{"formula": "Ge4Sn2S4TeSe", "sg": "Cm, #8", "xc": "GGA-PBEsol", "bulk modulus K [GPa]": 47}
{"formula": "Sr2CN2F2", "sg": "P-3m1, #164", "xc": "HSE06+BSE", "binding energy Eb of the lowest-energy direct exciton [eV]": 1.333, "refractive index at λ = 589 nm from the Bethe–Salpeter equation": 1.677}
{"formula": "strontium selenate (SrSeO4)", "sg": "I4_1/a, #88", "xc": "vdW-DF-cx", "calculated Eg^dir [eV]": 2.931}
{"formula": "MoIr2Al", "sg": "P4/mmm", "xc": "DFT-LDA", "V/N [Å³/atom]": 13.7}
{"formula": "In2AlGaB2P6", "sg": "P1, #1", "xc": "GGA-PBEsol", "ΔHf [eV/atom]": -0.20}
{"formula": "Ti2InN", "sg": "R-3m", "xc": "OFR2", "ΔHf [eV/atom]": -1.20}
{"formula": "MgCu2SbS4", "sg": "I-42m", "xc": "DFT-LDA", "density of states within about 0.2 eV of the Fermi energy [states/eV per atom]": 0.399}
{"formula": "Sc6Sn2O", "sg": "Fm-3m", "xc": "PET-OMAD-S (machine-learned potential)", "bulk modulus K [GPa]": 82}
{"formula": "cesium strontium bismuth bromide CsSrBiBr6", "sg": "P312, #149", "case": "+1.6% biaxial strain parallel to (11-20), zero out-of-plane strain", "xc": "HISS", "calculated energy gap [eV]": 4.83}
{"formula": "Zr3C2N", "sg": "P-3m1, #164", "xc": "MACE-MPA-0 (machine-learned potential)", "V/N [Å³/atom]": 12.8}
{"formula": "RhCo4 intermetallic", "sg": "R-3m, #166", "xc": "HSE", "calculated energy gap [eV]": 0.00}
{"formula": "hexagonal cadmium selenide", "measured": "band gap 1.75 eV (298 K)", "xc": "LDA+SOC", "calculated Eg^dir [eV]": 0.208}
{"formula": "yttrium bismuth oxide Y3Bi5O4", "sg": "C2, #5", "xc": "r²SCAN", "V/N [Å³/atom]": 24.7}
{"formula": "MgHfAu2 intermetallic", "sg": "Fm-3m, #225", "xc": "SOGGA", "remark": "without LO-TO splitting", "highest Γ-point phonon frequency [cm^-1]": 251}
{"formula": "Heusler Rh2CuSn", "xc": "PET-OMAD-S (machine-learned potential)", "ΔHf [eV/atom]": -0.37}
{"formula": "MgCd3S2Te2", "sg": "Fmm2, #42", "xc": "GGA-PBEsol", "wavenumber of the lowest-lying optical phonon at the Brillouin zone centre (negative if imaginary) [cm^-1]": 44.51}